{"compound": "ordered PbZr₀.₅Ti₀.₅O₃", "space_group": "I4mm, no. 107", "system": "-1% (001) biaxial strain", "method": "DFT (PBEsol)", "directionally averaged hole effective mass (harmonic mean) [m₀]": 0.484, "energy relative to the unstrained structure [meV atom⁻¹]": 1.807, "mean in-plane normal stress in the tension-positive convention [GPa]": -2.053}
{"compound": "stannous oxide", "space_group": "Pmn2₁, no. 31", "system": "ε_biax = -3% in the (010) plane, all other strains zero", "method": "rVV10", "remark": "without LO-TO splitting", "top zone-centre optical mode [cm⁻¹]": 450}
{"compound": "nickel cadmium germanide (Ni₄Cd₃Ge₃)", "space_group": "P2/m, no. 10", "system": "P = 15 GPa", "method": "DFT (PBEsol)", "maximum first-shell Cd–neighbour separation r_max [Å]": 3.020, "relative volume change [%]": -9.223}
{"compound": "zirconium tin oxide (ZrSnO₄)", "space_group": "C2, no. 5", "system": "+1% (001) biaxial strain", "method": "DFT (r2SCAN)", "lattice parameter a [Å]": 10.62, "length of lattice vector b [Å]": 5.788, "lattice parameter c [Å]": 9.842, "D_calc [g/cc]": 3.013, "mean nearest-neighbour distance [Å]": 1.944, "minimum first-shell coordination distance d_min of Zr [Å]": 1.953}